First-principles data

crystal & symmetry & system & theory & remark & result \\
\hline
In2PBr & Pmn21 & -1.5% uniaxial strain along [100] & HSE06@PBE & doubtful: the k-points may have missed a band edge, or a crossing of bands & theoretical energy gap 0.7 eV \\
CoNb4Si & P4/mcc & - & MACE-MPA-0 (machine-learned potential) & - & average volume per atom 16 Å^3/atom \\
ZnSiO3 & C2/m & - & GW (G0W0@PBE) & - & theoretical min. direct gap 5.151 eV \\
PdPtNi & P3m1 & on the lattice of CoPtNi & GGA-PBEsol & - & average DOS within approximately ±0.2 eV of the Fermi level 1.518 states/eV per atom; average Fermi velocity 3.223 10⁵ m/s; spin polarization near the Fermi level -44.06 %; highest spin moment of any atom 0.746 Bohr magnetons; intraband plasma frequency ω_p (isotropic average) 7.420 eV; basal-plane Drude plasma energy ħω_p 7.632 eV \\
NiPtFeMn & Cmmm & - & LDA & - & net spin moment 1.5 μB/atom \\
niobium diselenide & - & two-dimensional (2D) nanosheet & GGA-PBEsol & without LO-TO splitting & highest Γ-point phonon frequency 295 cm^-1 \\
In4As3P & P-43m & - & GGA-PBE & - & ΔH_f -0.2 eV atom⁻¹ \\
ordered ScIn0.5Ga0.5S3 & Cm & +2% biaxial strain in the (001) plane, other dimensions held & r2SCAN+rVV10 & - & directionally averaged hole effective mass (harmonic mean) 0.748 m_e \\
calcium carbonate & Pnma & -2% uniaxial strain along [001] & GGA-PBE & doubtful & directionally averaged hole effective mass (harmonic mean) 2.886 m_e \\
SnTiBa2O6 & Pmm2 & +0.75% biaxial strain in the (001) plane & RPBE & - & theoretical energy gap 1.6 eV \\
Sn2GeC5 & P3m1 & - & GGA-PBEsol & - & average DOS within approximately ±0.4 eV of the Fermi level 0.153 states/eV per atom \\
InGaAl2O6 & R3 & -3% biaxial strain in the (10-10) plane, other dimensions held & MACE-MPA-0 (machine-learned potential) & - & strain energy E_s 27.27 meV atom⁻¹; mean in-plane stress σ_∥ (positive = tensile) -15.61 GPa \\